| formula | symmetry | method | Co-site bond length averaged over the 12 nearest neighbours [Å] |
|---|---|---|---|
| Fe4Pt3Co | C2/m | DFT-PBEsol | 2.592 |